DFT results

dissociative attachment of a free electron to an isolated LiF molecule to form Li⁻ and F was studied in r2SCAN-D4//ωB97X-D3(BJ) (remark: not checked against measurements), where its reaction threshold energy from thermochemistry at 0 K equals 5.30 eV.